cubic Ga$_{6}$TcGd$_{2}$ in Fm$\bar{3}$m, no. 225; r²SCAN; V$_{zz}$ at the Gd nucleus: 0.00 ×10²¹ V/m²; V$_{zz}$ at the Tc nucleus: 0.00 ×10²¹ V/m²; V$_{zz}$ at the Ga nucleus: -2.83 ×10²¹ V/m²; EFG asymmetry (Ga): 0.04; magnitude of C$_{Q}$(Ga): 11.7 MHz; highest Ga NQR frequency: 5.86 MHz
monoclinic Sn$_{2}$CoLa$_{8}$ in C2/m, no. 12; r²SCAN; V$_{zz}$ at the Co nucleus: 11.2 ×10²¹ V/m²; EFG asymmetry (Co): 0.36; magnitude of C$_{Q}$(Co): 113 MHz; highest Co NQR frequency: 24.0 MHz; V$_{zz}$ at the Sn nucleus: -4.89 ×10²¹ V/m²; EFG asymmetry (Sn): 0.83
monoclinic Al$_{2}$Ba in C2/m, no. 12; r²SCAN; V$_{zz}$ at the Ba nucleus: 9.33 ×10²¹ V/m²; EFG asymmetry (Ba): 0.07; magnitude of C$_{Q}$(Ba): 53.2 MHz; highest Ba NQR frequency: 26.6 MHz
hexagonal Bi$_{2}$RuZr$_{6}$ in P$\bar{6}$2m, no. 189; r²SCAN; V$_{zz}$ at the Ru nucleus: 18.1 ×10²¹ V/m²; EFG asymmetry (Ru): 0.00; magnitude of C$_{Q}$(Ru): 201 MHz; highest Ru NQR frequency: 60.2 MHz; V$_{zz}$ at the Bi nucleus: 1.27 ×10²¹ V/m²; EFG asymmetry (Bi): 0.00